MgZnSiO4 (C2/m), neutral vacancy on the Si sublattice, supercell size: 28 atoms, reference: pure elements by rMS-RPBEl (remark: doubtful: it includes the strain energy of another functional's geometry) => ΔE_f 12.19 eV
BaCoF6 (R-3m), neutral vacancy on the Co sublattice, supercell size: 32 atoms, reference: pure elements by r2SCAN meta-GGA (remark: doubtful: the run may have ended in a false, metastable or unconverged electronic or spin state) => ΔE_f 11.44 eV
K2H6SnO6 (R-3), neutral vacancy on the H sublattice, supercell size: 60 atoms, reference: pure elements by r2SCAN meta-GGA => ΔE_f 2.92 eV
Sc3InAl4N8 (Pm), neutral vacancy on the N sublattice (site 2 of 8), supercell size: 48 atoms, reference: pure elements by DFT (PBEsol) => ΔE_f 4.33 eV